First-principles data

crystal	system	method	remark	result
amorphous Si3N4 with 4.3 NH2 and 4.3 NH per nm²	etch step (*N)3Si(NH2) + HF(g) + HF(g) → (*N)2SiF(NH2) + *NH + HF(g) (HF breaking the Si-N back bond, with a second HF as the proton's relay), site with one Si atom initially bonded to four N atoms (1.73, 1.73, 1.79, 1.79 Å), 1.16 nm² surface cell	ωB97M-V//r2SCAN+rVV10	not checked against measurements; a proton is already shared or passed in the adsorbed state; one patch of a glass that a learned potential made; one site of one small amorphous model; the surface is metastable, as it has a lower form	coadsorption energy of the two molecules before reaction (negative = bound) -1.63 eV
α-cristobalite SiO2(101) with 4.9 single silanols per nm²	etch step (*O)SiF(CH3)2 + HF(g) + H2O(g) → *OH + H2O(g) + SiF2(CH3)2(g) (HF breaking the last Si-O back bond, with H2O as the proton's relay), 1.63 nm² cell	HSE06-D3(BJ)//r2SCAN+rVV10	not checked against measurements	coadsorption energy E_coads of both reactant molecules (negative = bound) -1.32 eV; net energy change from isolated reactants to isolated products 0.07 eV; energy change on forming the adsorbed products from the separated reactants -1.18 eV; energy to remove the two co-adsorbed product molecules to the gas phase 1.26 eV
fluorinated wurtzite ZnO(0001), with 5.6 bridging F per nm²	etch step *ZnF + *O + HF(g) + H2O(g) → *ZnF-F + *O-H + H2O(g), where F is shared with Zn and Zn (HF splitting its H-F bond over ZnF and O, with H2O as the proton's relay), at a site with one O that starts bonded to Zn at 1.94, Zn at 2.01, Zn at 2.04 and Zn at 2.05 Å, 1.08 nm² cell	HSE06-D3(BJ)//r2SCAN+rVV10	not checked against measurements; the polar slab has an unscreened field	coadsorption energy E_coads of both reactant molecules (negative = bound) -2.05 eV; net energy change from isolated reactants to isolated products -0.81 eV; energy change on forming the adsorbed products from the separated reactants -1.65 eV; E_des of the gaseous product 0.84 eV